crystal, space group, case, functional, result
FeNi2, "I4/mmm, tetragonal", -, GGA-PBEsol, elastic constant C13 176.1 GPa; elastic constant C33 313.2 GPa; elastic constant C44 142.7 GPa; largest atomic spin magnetic moment 2.531 μB
AgSO3F, C2/m, "sheet, 2 layers", PBE+D3(BJ), calculated band gap 2.18 eV
AuIn2(100), "P4/nmm, tetragonal", thickness t = 8.9 Å, GGA-PBE, mean nearest-neighbour distance 2.934 Å; film thickness measured between the outermost atomic centers 8.010 Å; shortest interatomic distance 2.812 Å
D03 Fe3Ni, -, -, GGA-PBE, magnetization M 2.12 μB per atom